Relaxed structures from a DFT study of these cases:
- a 2-atom Ir cluster on Si(111), with one CH3 on each top Si atom
- a single Ir adatom on Si(111), with one CH3 on each top Si atom
- a 3-atom Ir cluster on Si(111), with one CH3 on each top Si atom
- a 4-atom Ir cluster on Si(111), with one CH3 on each top Si atom
- a 5-atom Ir cluster on Si(111), with one CH3 on each top Si atom
- a 6-atom Ir cluster on Si(111), with one CH3 on each top Si atom

They can include metastable forms and reference structures, such as a clean host or a free molecule. Learned potentials proposed many of the starting structures, and made any amorphous part.

A slab (C9H36IrSi54, net moment 0.5 μB), relaxed in r2SCAN+rVV10 with the first 27 atoms held:
100
Lattice="11.531 0 0 -5.7655 9.9861 0 0 0 29.4" pbc="T T F"
H 1.919 1.111 2
H 5.762 1.111 2
H 9.606 1.111 2
H -0.003 4.44 2
H 3.841 4.44 2
H 7.684 4.44 2
H -1.925 7.769 2
H 1.919 7.769 2
H 5.762 7.769 2
Si 1.919 1.111 3.496
Si 5.762 1.111 3.496
Si 9.606 1.111 3.496
Si -0.003 4.44 3.496
Si 3.841 4.44 3.496
Si 7.684 4.44 3.496
Si -1.925 7.769 3.496
Si 1.919 7.769 3.496
Si 5.762 7.769 3.496
Si 3.841 0.002 4.28
Si 7.684 0.002 4.28
Si 11.528 0.002 4.28
Si 1.919 3.33 4.28
Si 5.762 3.33 4.28
Si 9.606 3.33 4.28
Si -0.003 6.659 4.28
Si 3.841 6.659 4.28
Si 7.684 6.659 4.28
Si 3.844 0 6.627
Si 5.777 3.331 6.617
Si 9.596 3.323 6.626
Si -3.842 6.662 6.634
Si -0.004 6.663 6.626
Si 3.847 6.669 6.619
Si 1.912 9.984 6.63
Si 5.75 9.982 6.627
Si 1.916 3.328 6.661
Si -0.031 2.204 7.415
Si 3.867 2.219 7.4
Si 7.678 2.21 7.426
Si -1.917 5.541 7.409
Si 5.76 5.547 7.401
Si 1.928 5.57 7.402
Si -3.852 8.89 7.41
Si -0.007 8.876 7.422
Si 3.828 8.877 7.425
Si 3.962 2.24 9.744
Si 1.987 5.633 9.747
Si 5.777 5.555 9.742
Si -0.17 2.131 9.765
Si 7.64 2.214 9.782
Si -1.903 5.544 9.755
Si 3.813 8.845 9.781
Si -3.844 8.896 9.756
Si -0.027 8.861 9.775
Ir 1.896 3.299 10.043
Si 7.688 4.439 10.543
Si 5.76 7.769 10.542
Si 5.743 1.068 10.616
Si 9.503 1.053 10.625
Si -1.949 7.756 10.554
Si 1.874 7.769 10.614
Si 1.783 1.031 10.705
Si -0.106 4.397 10.699
Si 3.925 4.48 10.682
C 7.672 4.425 12.447
C 5.733 7.756 12.446
C 5.746 1.097 12.515
C 9.539 1.06 12.523
C -1.943 7.764 12.457
C 1.87 7.76 12.514
C 1.849 0.914 12.598
C -0.196 4.486 12.597
C 3.985 4.528 12.583
H 7.007 3.642 12.816
H 8.669 4.236 12.847
H 7.323 5.378 12.848
H 5.074 6.968 12.811
H -0.937 7.598 12.845
H -2.3 8.72 12.843
H 5.368 8.707 12.836
H 8.945 0.238 12.926
H 5.122 0.298 12.918
H 10.562 0.944 12.886
H 2.885 1.019 12.932
H 6.756 0.969 12.907
H 5.361 2.049 12.883
H 9.14 1.994 12.919
H 1.266 6.932 12.889
H -2.59 6.979 12.853
H 2.881 7.649 12.908
H 6.728 7.581 12.859
H 1.45 8.687 12.909
H 1.288 1.745 13.031
H -0.626 3.563 12.991
H 3.564 3.599 12.972
H 0.817 4.565 12.998
H 4.993 4.655 12.98
H -0.79 5.324 12.962
H 3.364 5.345 12.957
H -4.307 9.961 12.99

A slab (C9H36IrSi54, net moment 0.5 μB), relaxed in PBEsol with the first 27 atoms held:
100
Lattice="11.531 0 0 -5.7655 9.9861 0 0 0 29.4" pbc="T T F"
H 1.919 1.111 2
H 5.762 1.111 2
H 9.606 1.111 2
H -0.003 4.44 2
H 3.841 4.44 2
H 7.684 4.44 2
H -1.925 7.769 2
H 1.919 7.769 2
H 5.762 7.769 2
Si 1.919 1.111 3.496
Si 5.762 1.111 3.496
Si 9.606 1.111 3.496
Si -0.003 4.44 3.496
Si 3.841 4.44 3.496
Si 7.684 4.44 3.496
Si -1.925 7.769 3.496
Si 1.919 7.769 3.496
Si 5.762 7.769 3.496
Si 3.841 0.002 4.28
Si 7.684 0.002 4.28
Si 11.528 0.002 4.28
Si 1.919 3.33 4.28
Si 5.762 3.33 4.28
Si 9.606 3.33 4.28
Si -0.003 6.659 4.28
Si 3.841 6.659 4.28
Si 7.684 6.659 4.28
Si 5.779 3.33 6.614
Si 9.596 3.323 6.623
Si -3.843 6.662 6.63
Si -0.005 6.664 6.623
Si 3.848 6.671 6.616
Si -1.922 9.985 6.623
Si 1.912 9.984 6.627
Si 5.75 9.983 6.623
Si 1.918 3.329 6.664
Si -0.029 2.206 7.408
Si 3.869 2.218 7.393
Si 7.679 2.21 7.422
Si -1.919 5.541 7.4
Si 5.76 5.547 7.395
Si 1.928 5.574 7.394
Si -3.852 8.889 7.401
Si -0.006 8.877 7.416
Si 3.828 8.879 7.421
Si 3.97 2.234 9.732
Si -1.899 5.543 9.742
Si 1.987 5.641 9.735
Si 5.775 5.553 9.733
Si -3.843 8.899 9.743
Si -0.175 2.13 9.753
Si 7.639 2.217 9.775
Si 3.817 8.844 9.774
Si -0.028 8.859 9.767
Ir 1.897 3.3 9.988
Si 7.691 4.442 10.534
Si -1.95 7.754 10.543
Si 5.765 7.769 10.533
Si 5.749 1.063 10.613
Si 9.501 1.052 10.62
Si 1.876 7.774 10.611
Si 1.792 1.037 10.688
Si -0.098 4.4 10.683
Si 3.922 4.476 10.67
C 7.678 4.431 12.44
C -1.943 7.765 12.447
C 5.742 7.757 12.438
C 5.751 1.095 12.513
C 9.542 1.065 12.519
C 1.876 7.765 12.512
C 1.855 0.91 12.582
C -0.193 4.496 12.58
C 3.993 4.53 12.569
H 7.014 3.638 12.817
H 8.686 4.25 12.841
H 7.319 5.391 12.842
H -2.588 6.969 12.85
H 5.085 6.956 12.81
H -0.926 7.605 12.838
H -2.309 8.727 12.836
H 5.367 8.713 12.832
H 8.947 0.234 12.93
H 5.127 0.285 12.921
H 2.897 1.018 12.925
H 6.77 0.975 12.909
H 10.575 0.953 12.884
H 9.136 2.007 12.917
H 5.355 2.054 12.883
H -0.803 5.338 12.94
H 1.27 6.928 12.894
H 6.749 7.59 12.852
H 2.897 7.656 12.907
H 1.451 8.698 12.91
H 1.283 1.739 13.025
H -0.621 3.564 12.982
H 3.582 3.591 12.971
H 0.824 4.589 12.99
H 5.012 4.668 12.959
H 3.363 5.349 12.951
H -4.301 9.943 12.967

A slab (C9H36IrSi54, net moment 0.5 μB), relaxed in rev-vdW-DF2 with the first 27 atoms held:
100
Lattice="11.531 0 0 -5.7655 9.9861 0 0 0 29.4" pbc="T T F"
H 1.919 1.111 2
H 5.762 1.111 2
H 9.606 1.111 2
H -0.003 4.44 2
H 3.841 4.44 2
H 7.684 4.44 2
H -1.925 7.769 2
H 1.919 7.769 2
H 5.762 7.769 2
Si 1.919 1.111 3.496
Si 5.762 1.111 3.496
Si 9.606 1.111 3.496
Si -0.003 4.44 3.496
Si 3.841 4.44 3.496
Si 7.684 4.44 3.496
Si -1.925 7.769 3.496
Si 1.919 7.769 3.496
Si 5.762 7.769 3.496
Si 3.841 0.002 4.28
Si 7.684 0.002 4.28
Si 11.528 0.002 4.28
Si 1.919 3.33 4.28
Si 5.762 3.33 4.28
Si 9.606 3.33 4.28
Si -0.003 6.659 4.28
Si 3.841 6.659 4.28
Si 7.684 6.659 4.28
Si 3.844 0 6.634
Si 5.778 3.331 6.625
Si 9.595 3.323 6.634
Si -3.842 6.663 6.643
Si -0.004 6.663 6.634
Si 3.847 6.67 6.626
Si 1.912 9.984 6.639
Si 5.75 9.982 6.634
Si 1.916 3.328 6.673
Si -0.031 2.205 7.432
Si 3.869 2.219 7.415
Si 7.678 2.21 7.444
Si -1.917 5.54 7.426
Si 5.759 5.547 7.418
Si 1.929 5.572 7.416
Si -3.851 8.891 7.426
Si -0.006 8.877 7.439
Si 3.828 8.877 7.443
Si -0.178 2.128 9.786
Si 3.974 2.239 9.763
Si 7.639 2.215 9.808
Si -1.902 5.544 9.779
Si 1.991 5.642 9.767
Si 5.78 5.557 9.767
Si 3.814 8.844 9.807
Si -3.842 8.896 9.779
Si -0.027 8.86 9.8
Ir 1.897 3.298 10.061
Si 7.69 4.439 10.574
Si -1.948 7.755 10.583
Si 1.875 7.772 10.648
Si 5.763 7.77 10.572
Si 1.783 1.027 10.739
Si 5.747 1.064 10.651
Si 9.499 1.051 10.659
Si -0.109 4.399 10.733
Si 3.932 4.482 10.715
C 7.675 4.427 12.489
C -1.94 7.765 12.498
C 5.738 7.759 12.487
C 1.853 0.918 12.645
C 5.747 1.097 12.561
C 9.54 1.063 12.568
C -0.189 4.488 12.642
C 3.985 4.526 12.627
C 1.874 7.761 12.559
H 10.571 0.952 12.933
H 5.354 2.054 12.93
H 7.007 3.639 12.864
H 8.679 4.238 12.892
H 7.323 5.386 12.893
H 1.269 6.925 12.939
H -2.59 6.975 12.901
H 5.076 6.966 12.86
H -0.926 7.6 12.888
H 6.741 7.587 12.903
H -2.299 8.727 12.886
H 5.369 8.716 12.88
H 8.946 0.235 12.98
H 5.123 0.289 12.968
H 2.894 1.033 12.981
H 6.764 0.975 12.958
H 9.136 2.004 12.966
H -0.611 3.554 13.043
H 3.569 3.585 13.016
H 0.833 4.577 13.039
H 4.996 4.662 13.032
H -0.792 5.326 13.015
H 3.35 5.341 13.005
H 2.893 7.652 12.955
H 1.45 8.692 12.959
H -4.3 9.959 13.046
H 1.281 1.753 13.077

A slab (C9H36Ir2Si54), relaxed in r2SCAN+rVV10 with the first 27 atoms held:
101
Lattice="11.531 0 0 -5.7655 9.9861 0 0 0 29.4" pbc="T T F"
H 1.919 1.111 2
H 5.762 1.111 2
H 9.606 1.111 2
H -0.003 4.44 2
H 3.841 4.44 2
H 7.684 4.44 2
H -1.925 7.769 2
H 1.919 7.769 2
H 5.762 7.769 2
Si 1.919 1.111 3.496
Si 5.762 1.111 3.496
Si 9.606 1.111 3.496
Si -0.003 4.44 3.496
Si 3.841 4.44 3.496
Si 7.684 4.44 3.496
Si -1.925 7.769 3.496
Si 1.919 7.769 3.496
Si 5.762 7.769 3.496
Si 3.841 0.002 4.28
Si 7.684 0.002 4.28
Si 11.528 0.002 4.28
Si 1.919 3.33 4.28
Si 5.762 3.33 4.28
Si 9.606 3.33 4.28
Si -0.003 6.659 4.28
Si 3.841 6.659 4.28
Si 7.684 6.659 4.28
Si 1.871 3.248 6.596
Si 5.75 3.29 6.618
Si 9.57 3.327 6.634
Si 3.862 6.629 6.65
Si -3.818 6.66 6.618
Si -0.005 6.662 6.643
Si 5.733 9.922 6.624
Si -1.903 9.951 6.647
Si 1.932 9.964 6.657
Si 5.805 5.519 7.342
Si -0.088 2.145 7.406
Si 3.828 2.187 7.41
Si 7.662 2.208 7.425
Si -1.919 5.547 7.431
Si 1.914 5.52 7.359
Si -3.848 8.87 7.432
Si 0.023 8.87 7.483
Si 3.836 8.87 7.514
Si 1.693 3.613 9.069
Ir 3.8 7.235 9.477
Si 5.698 5.728 9.661
Ir 1.644 5.752 9.71
Si -0.115 2.198 9.814
Si 3.732 2.372 9.776
Si 7.517 2.421 9.767
Si -2.004 5.624 9.779
Si -3.795 8.9 9.787
Si 4.11 9.443 9.803
Si 0.053 8.98 9.85
Si 3.633 4.817 10.524
Si 1.873 1.114 10.583
Si 5.672 1.253 10.598
Si 7.542 4.627 10.572
Si -1.869 7.838 10.583
Si -0.126 4.551 10.668
Si 5.78 8.014 10.68
Si 9.377 1.444 10.756
Si 1.872 7.789 10.848
C 3.736 4.681 12.411
C 1.862 1.138 12.489
C 5.677 1.27 12.502
C 7.547 4.587 12.471
C -1.886 7.809 12.486
C 9.463 1.38 12.649
C -0.152 4.407 12.567
C 5.808 7.874 12.571
H 4.337 3.82 12.712
C 1.986 8.097 12.712
H 8.12 3.733 12.834
H 2.735 4.565 12.832
H 4.18 5.583 12.835
H 2.521 0.366 12.891
H 6.31 0.474 12.897
H 0.857 0.959 12.874
H 4.668 1.121 12.889
H 2.202 2.105 12.866
H 6.046 2.221 12.887
H 0.403 3.534 12.917
H 6.533 4.504 12.866
H 8 5.491 12.88
H 6.226 6.923 12.902
H -1.213 7.038 12.865
H -2.886 7.612 12.877
H -1.551 8.769 12.885
H 10.065 0.525 12.961
H -1.166 4.355 12.966
H 0.332 5.297 12.975
H 4.793 7.952 12.965
H 6.408 8.674 13.007
H 2.458 9.04 12.985
H 8.465 1.273 13.077
H 9.916 2.282 13.058
H 0.98 8.085 13.139
H 2.551 7.284 13.174

A slab (C9H36Ir2Si54), relaxed in r2SCAN+rVV10 with the first 27 atoms held:
101
Lattice="11.531 0 0 -5.7655 9.9861 0 0 0 29.4" pbc="T T F"
H 1.919 1.111 2
H 5.762 1.111 2
H 9.606 1.111 2
H -0.003 4.44 2
H 3.841 4.44 2
H 7.684 4.44 2
H -1.925 7.769 2
H 1.919 7.769 2
H 5.762 7.769 2
Si 1.919 1.111 3.496
Si 5.762 1.111 3.496
Si 9.606 1.111 3.496
Si -0.003 4.44 3.496
Si 3.841 4.44 3.496
Si 7.684 4.44 3.496
Si -1.925 7.769 3.496
Si 1.919 7.769 3.496
Si 5.762 7.769 3.496
Si 3.841 0.002 4.28
Si 7.684 0.002 4.28
Si 11.528 0.002 4.28
Si 1.919 3.33 4.28
Si 5.762 3.33 4.28
Si 9.606 3.33 4.28
Si -0.003 6.659 4.28
Si 3.841 6.659 4.28
Si 7.684 6.659 4.28
Si 7.699 0.011 6.628
Si -1.901 3.337 6.635
Si 1.922 3.325 6.642
Si 5.766 3.319 6.646
Si -0.018 6.678 6.611
Si 3.83 6.66 6.641
Si 7.659 6.653 6.62
Si -1.914 9.979 6.622
Si 5.769 9.974 6.613
Si 0.015 2.19 7.412
Si 3.842 2.197 7.43
Si 7.708 2.231 7.413
Si 5.742 5.536 7.444
Si -1.94 5.572 7.38
Si 1.889 5.56 7.396
Si -3.841 8.875 7.396
Si 0.017 8.891 7.414
Si 3.85 8.881 7.415
Si 1.666 5.646 9.738
Si -1.99 5.723 9.703
Si -3.839 8.922 9.738
Si 3.965 2.057 9.793
Si 0.075 2.244 9.758
Si 7.796 2.272 9.758
Si 5.851 5.604 9.806
Si 0.047 8.916 9.763
Si 3.871 8.898 9.762
Ir -0.201 4.455 10.383
Si 5.926 1.127 10.592
Si 9.686 1.138 10.566
Ir 2.351 3.571 10.558
Si 7.784 4.481 10.561
Si 1.953 7.805 10.586
Si 5.797 7.823 10.57
Si -1.911 7.883 10.554
Si 1.992 1.058 10.69
Si 4.292 4.49 11.067
Si 0.923 4.411 12.304
C 8.035 4.455 12.447
C -1.831 7.747 12.447
C 5.827 1.073 12.491
C 9.577 1.172 12.463
C 1.998 7.826 12.483
C 5.755 7.83 12.468
C 1.928 0.784 12.573
H 9.087 4.216 12.618
H -1.17 6.91 12.694
H 4.79 0.934 12.803
H 8.552 0.995 12.792
H 9.876 2.154 12.828
H 2.552 6.958 12.85
H 4.805 7.436 12.831
H -3.436 9.794 12.846
H 6.412 0.244 12.891
H 10.214 0.419 12.929
H 0.894 0.835 12.915
H 6.194 1.997 12.938
C 4.678 4.612 12.913
H 7.851 5.434 12.893
H 6.555 7.217 12.885
H -2.811 7.547 12.883
H 0.996 7.77 12.908
H -1.431 8.652 12.907
H 2.493 8.727 12.85
H 5.874 8.839 12.857
H 7.42 3.718 12.961
H 2.487 1.56 13.097
H 5.632 5.066 13.164
H 4.618 3.619 13.364
H 3.874 5.206 13.361
H 0.188 2.586 13.927
C 0.492 3.631 13.979
H -0.31 4.209 14.446
H 1.371 3.7 14.626

A slab (C9H36Ir3Si54, net moment 0.5 μB), relaxed in r2SCAN+rVV10 with the first 27 atoms held:
102
Lattice="11.531 0 0 -5.7655 9.9861 0 0 0 29.4" pbc="T T F"
H 1.919 1.111 2
H 5.762 1.111 2
H 9.606 1.111 2
H -0.003 4.44 2
H 3.841 4.44 2
H 7.684 4.44 2
H -1.925 7.769 2
H 1.919 7.769 2
H 5.762 7.769 2
Si 1.919 1.111 3.496
Si 5.762 1.111 3.496
Si 9.606 1.111 3.496
Si -0.003 4.44 3.496
Si 3.841 4.44 3.496
Si 7.684 4.44 3.496
Si -1.925 7.769 3.496
Si 1.919 7.769 3.496
Si 5.762 7.769 3.496
Si 3.841 0.002 4.28
Si 7.684 0.002 4.28
Si 11.528 0.002 4.28
Si 1.919 3.33 4.28
Si 5.762 3.33 4.28
Si 9.606 3.33 4.28
Si -0.003 6.659 4.28
Si 3.841 6.659 4.28
Si 7.684 6.659 4.28
Si 3.773 0.009 6.63
Si 7.676 0.004 6.595
Si -0.006 0.059 6.59
Si -1.881 3.361 6.564
Si -0.029 6.627 6.631
Si 7.638 6.636 6.636
Si 5.816 3.276 6.721
Si 1.999 3.371 6.671
Si 3.847 6.599 6.658
Si 0.04 2.289 7.345
Si -0.054 8.866 7.282
Si 3.855 8.857 7.274
Si 7.841 2.196 7.434
Si -1.974 5.54 7.429
Si -3.928 8.859 7.398
Si 5.757 5.498 7.509
Si 1.896 5.595 7.532
Si 3.869 2.182 7.551
Si 3.619 9.544 9.447
Si 8.826 1.807 9.588
Si -0.283 2.323 9.647
Si -0.27 8.814 9.58
Si -4.102 8.869 9.735
Si -2.103 5.508 9.782
Si 5.678 5.422 9.891
Si 1.835 5.622 9.941
Si 3.679 2.116 9.957
Si 1.576 1.09 10.536
Si -2.179 7.751 10.464
Si -0.139 4.488 10.56
Si 3.718 4.376 10.686
Si 5.652 7.645 10.706
Si 5.59 0.788 10.807
Si 1.426 7.871 10.812
Si 7.612 4.391 10.855
Ir 7.387 2.074 11.288
Ir 3.533 8.473 11.353
C -2.179 7.866 12.348
Si 8.639 0.475 12.421
C 1.482 1.011 12.425
C -0.195 4.341 12.448
C 3.796 4.368 12.581
C 5.632 7.698 12.646
Ir 0.871 9.417 12.646
H 0.531 0.568 12.724
H -0.978 3.639 12.742
C 7.7 4.861 12.714
H -3.201 7.795 12.721
H -1.772 8.822 12.671
H 2.292 0.402 12.831
H 0.754 3.981 12.845
H -1.585 7.081 12.813
H 1.545 2.001 12.876
H 4.688 3.83 12.911
H -0.401 5.305 12.916
H 7.828 5.927 12.881
H 2.929 3.861 13.007
H 3.821 5.383 12.985
H 5.776 6.701 13.061
H 4.642 8.029 13.091
H 6.346 8.399 13.076
H 8.541 4.353 13.19
H 6.789 4.542 13.226
H 4.507 1.003 13.519
H 1.272 6.892 13.696
H 10.431 1.62 13.753
C 5.274 0.361 13.96
C 9.554 1.013 13.981
C 0.842 7.837 14.033
H -0.156 7.649 14.435
H 5.935 1.015 14.544
H 9.874 0.146 14.564
H 8.876 1.612 14.594
H -0.964 9.642 14.648
H 1.456 8.204 14.865

A slab (C9H36Ir3Si54), relaxed in r2SCAN+rVV10 with the first 27 atoms held:
102
Lattice="11.531 0 0 -5.7655 9.9861 0 0 0 29.4" pbc="T T F"
H 1.919 1.111 2
H 5.762 1.111 2
H 9.606 1.111 2
H -0.003 4.44 2
H 3.841 4.44 2
H 7.684 4.44 2
H -1.925 7.769 2
H 1.919 7.769 2
H 5.762 7.769 2
Si 1.919 1.111 3.496
Si 5.762 1.111 3.496
Si 9.606 1.111 3.496
Si -0.003 4.44 3.496
Si 3.841 4.44 3.496
Si 7.684 4.44 3.496
Si -1.925 7.769 3.496
Si 1.919 7.769 3.496
Si 5.762 7.769 3.496
Si 3.841 0.002 4.28
Si 7.684 0.002 4.28
Si 11.528 0.002 4.28
Si 1.919 3.33 4.28
Si 5.762 3.33 4.28
Si 9.606 3.33 4.28
Si -0.003 6.659 4.28
Si 3.841 6.659 4.28
Si 7.684 6.659 4.28
Si 7.684 0.011 6.641
Si 1.918 3.277 6.591
Si 5.773 3.318 6.585
Si 9.583 3.336 6.633
Si 3.878 6.681 6.6
Si 7.682 6.652 6.649
Si 3.855 0.009 6.65
Si 11.507 0.019 6.654
Si -0.029 6.671 6.667
Si 1.952 5.519 7.221
Si 3.86 2.249 7.405
Si -0.033 2.253 7.439
Si 5.748 5.516 7.386
Si -3.851 8.887 7.389
Si 7.675 2.223 7.453
Si -1.938 5.534 7.469
Si 0.014 8.894 7.465
Si 3.823 8.883 7.461
Si 2.444 5.172 9.45
Si 5.329 5.038 9.65
Si 4.079 2.836 9.674
Si -3.793 8.841 9.722
Si -0.108 2.296 9.801
Si 7.641 2.255 9.822
Si -2.084 5.547 9.828
Si -0.061 9.023 9.822
Si 3.797 9.015 9.842
Si 5.629 1.295 10.548
Si 7.444 4.475 10.533
Si 1.68 0.967 10.636
Si 9.561 1.198 10.645
Ir 3.899 6.64 10.584
Si -1.903 7.769 10.573
Ir 2.037 3.287 10.745
Si 5.81 8.012 10.714
Si 1.808 8.245 11.049
Si -0.46 4.356 11.079
Ir 1.215 5.984 11.139
Si 3.075 4.977 11.992
C 5.412 1.413 12.445
C 7.213 4.513 12.43
C 9.72 1.106 12.534
C -1.901 7.755 12.471
C 1.743 1.051 12.551
H 6.15 4.643 12.641
C 6.049 7.988 12.613
H 4.613 2.13 12.65
H 9.788 0.069 12.85
H -0.963 7.303 12.805
C 1.73 8.873 12.847
H 5.13 0.455 12.882
H 2.655 0.574 12.911
H -0.915 1.625 12.86
H 1.782 2.099 12.897
H 7.536 3.588 12.907
C -1.074 4.135 12.87
H 7.755 5.333 12.899
H 6.06 6.948 12.943
H -2.723 7.162 12.872
H -4.542 8.449 12.912
H -1.965 8.758 12.894
H 0.877 0.594 13.027
H 8.868 1.555 13.046
H 6.313 1.754 12.953
H -1.99 3.576 13.011
H 1.731 9.948 12.982
H 5.236 8.489 13.14
H -1.226 5.138 13.273
H 0.816 8.479 13.297
H 2.571 8.448 13.4
H -0.282 3.667 13.459
C 3.573 4.795 13.796
H 4.383 4.075 13.922
H 3.896 5.758 14.198
H 2.711 4.443 14.368

A slab (C9H36Ir3Si54), relaxed in r2SCAN+rVV10 with the first 27 atoms held:
102
Lattice="11.531 0 0 -5.7655 9.9861 0 0 0 29.4" pbc="T T F"
H 1.919 1.111 2
H 5.762 1.111 2
H 9.606 1.111 2
H -0.003 4.44 2
H 3.841 4.44 2
H 7.684 4.44 2
H -1.925 7.769 2
H 1.919 7.769 2
H 5.762 7.769 2
Si 1.919 1.111 3.496
Si 5.762 1.111 3.496
Si 9.606 1.111 3.496
Si -0.003 4.44 3.496
Si 3.841 4.44 3.496
Si 7.684 4.44 3.496
Si -1.925 7.769 3.496
Si 1.919 7.769 3.496
Si 5.762 7.769 3.496
Si 3.841 0.002 4.28
Si 7.684 0.002 4.28
Si 11.528 0.002 4.28
Si 1.919 3.33 4.28
Si 5.762 3.33 4.28
Si 9.606 3.33 4.28
Si -0.003 6.659 4.28
Si 3.841 6.659 4.28
Si 7.684 6.659 4.28
Si 3.844 0.001 6.634
Si 7.685 0.007 6.635
Si 1.939 3.337 6.646
Si 5.764 3.33 6.634
Si 9.591 3.322 6.644
Si 0.011 6.673 6.646
Si 3.86 6.674 6.634
Si 7.65 6.668 6.6
Si 5.754 9.952 6.598
Si 0.004 2.179 7.321
Si -1.957 5.576 7.328
Si 3.855 2.213 7.436
Si 7.668 2.214 7.449
Si 5.765 5.537 7.447
Si 1.952 5.57 7.428
Si -3.844 8.879 7.407
Si 0.002 8.893 7.441
Si 3.831 8.893 7.451
Si 0.044 1.862 9.622
Si -2.202 5.767 9.632
Si 3.83 2.187 9.801
Si 7.567 2.167 9.807
Si 5.85 5.504 9.807
Si 2.179 5.703 9.787
Si -3.883 8.855 9.753
Si -0.022 8.882 9.808
Si 3.844 8.999 9.812
Ir 1.762 3.41 10.259
Ir -1.078 3.81 10.313
Ir -0.02 6.477 10.297
Si 5.692 1.072 10.649
Si 5.728 7.755 10.554
Si 1.94 0.985 10.706
Si 9.553 1.325 10.688
Si 7.823 4.316 10.682
Si -2.011 7.867 10.711
Si 3.967 4.394 10.75
Si 1.96 7.885 10.763
Si 0.466 4.691 11.692
C 5.725 1.105 12.543
C 5.752 7.76 12.458
C 1.891 0.911 12.603
C 9.613 1.187 12.576
C 7.72 4.437 12.578
C 4.104 4.495 12.641
C -2.091 7.836 12.609
C 2.127 7.991 12.653
H 6.75 7.543 12.839
H 5.441 8.73 12.848
H 6.747 0.986 12.908
H 10.645 1.034 12.895
H 5.343 2.057 12.914
H 7.223 5.355 12.893
H -2.455 6.859 12.932
H 5.071 7.006 12.853
H 1.412 0.01 12.983
H 5.114 0.304 12.963
H 9.008 0.367 12.961
H 2.907 0.959 13.001
H 1.352 1.785 12.971
H 9.265 2.124 13.014
H 7.167 3.59 12.989
H 8.727 4.423 12.996
H 5.132 4.535 12.998
H 3.591 5.396 12.987
H -1.077 7.947 12.997
H 3.151 8.188 12.97
H -2.726 8.609 13.038
H 1.487 8.787 13.039
H 3.598 3.637 13.088
H 1.79 7.06 13.108
C 0.509 4.704 13.568
H 0.122 3.746 13.926
H 1.516 4.832 13.964
H -0.129 5.502 13.953

A slab (C9H36Ir4Si54), relaxed in r2SCAN+rVV10 with the first 27 atoms held:
103
Lattice="11.531 0 0 -5.7655 9.9861 0 0 0 29.4" pbc="T T F"
H 1.919 1.111 2
H 5.762 1.111 2
H 9.606 1.111 2
H -0.003 4.44 2
H 3.841 4.44 2
H 7.684 4.44 2
H -1.925 7.769 2
H 1.919 7.769 2
H 5.762 7.769 2
Si 1.919 1.111 3.496
Si 5.762 1.111 3.496
Si 9.606 1.111 3.496
Si -0.003 4.44 3.496
Si 3.841 4.44 3.496
Si 7.684 4.44 3.496
Si -1.925 7.769 3.496
Si 1.919 7.769 3.496
Si 5.762 7.769 3.496
Si 3.841 0.002 4.28
Si 7.684 0.002 4.28
Si 11.528 0.002 4.28
Si 1.919 3.33 4.28
Si 5.762 3.33 4.28
Si 9.606 3.33 4.28
Si -0.003 6.659 4.28
Si 3.841 6.659 4.28
Si 7.684 6.659 4.28
Si 3.826 0.036 6.625
Si 7.651 0.011 6.625
Si 1.914 3.29 6.644
Si 3.837 6.619 6.56
Si 7.686 6.646 6.633
Si -0.038 6.671 6.62
Si 0.001 0.041 6.667
Si -1.911 3.332 6.652
Si 5.792 3.307 6.65
Si 1.891 5.527 7.297
Si 3.825 8.854 7.273
Si 5.754 5.538 7.396
Si -3.841 8.871 7.395
Si -0.042 8.892 7.416
Si 3.86 2.24 7.474
Si 7.725 2.203 7.481
Si -0.009 2.259 7.545
Si -1.926 5.546 7.464
Si 3.6 7.989 9.374
Si 2.222 6.112 9.496
Si 5.938 5.633 9.729
Si -3.749 8.96 9.729
Si -1.826 5.572 9.843
Si -0.149 8.929 9.765
Si 7.773 2.176 9.857
Si 3.91 2.325 9.85
Si 0.028 2.328 9.951
Si 3.888 4.637 10.486
Si 5.822 7.873 10.534
Si 5.807 1.126 10.632
Si 1.978 1.174 10.604
Si 7.804 4.414 10.607
Ir 0.159 6.767 10.608
Si 9.669 1.114 10.835
Si -2.061 7.737 10.798
Si 0.168 4.41 11.279
Ir 3.908 8.85 11.408
Si 1.881 7.837 11.708
Ir 2.207 5.446 11.914
Ir 5.048 6.237 11.98
C 1.833 0.956 12.482
C 5.833 1.092 12.526
C 7.51 4.39 12.487
H 1.128 0.145 12.687
H 3.783 3.196 12.688
H 6.421 4.416 12.664
C -2.398 7.862 12.658
C 9.794 1.028 12.772
H -1.681 3.526 12.766
H 6.702 0.527 12.873
H 4.939 0.615 12.927
H 1.45 1.867 12.939
H 5.886 2.102 12.934
C -0.746 4.057 12.897
H -3.459 8.007 12.87
H 2.781 0.717 12.962
H 7.884 3.478 12.955
H 7.948 5.248 12.995
H -2.06 6.945 13.143
H -1.833 8.685 13.097
H -0.838 1.504 13.153
C 3.196 3.984 13.164
H 4.104 9.953 13.166
H 8.911 1.421 13.276
H -0.944 5.012 13.384
H -0.106 3.479 13.569
H 2.373 3.501 13.691
H 3.818 4.468 13.916
C 1.592 6.021 13.91
H 0.732 6.691 13.944
C 5.232 6.912 13.918
H 6.273 7.214 14.079
H 4.582 7.74 14.213
H 2.436 6.509 14.401
H 1.341 5.121 14.469
H 5.019 6.06 14.574
